{"compound": "tetragonal silver yttrium double molybdate", "space_group": "I-4m2", "method": "DFT-HSE06", "calculated VBM–CBM gap [eV]": 3.3}
{"compound": "Mg2GeO4", "space_group": "Pnma", "experiment": "Mg2GeO4 (spinel, Fd-3m): optical gap 5.1 eV (film, spectroscopic ellipsometry)", "method": "DFT-HSE06", "calculated VBM–CBM gap [eV]": 5.5}